[GGA-PBE] LN-type TiZnO₃, +0.5% [11̄00] uniaxial strain (remark: doubtful): average electron effective mass = 2.07 m0